First-principles data

Formula; Space group; Functional; Lowest zone-centre optic mode frequency (negative when imaginary) [1/cm]
tetragonal PtNiAl₂; P4/mmm, #123; optB88-vdW; 91.74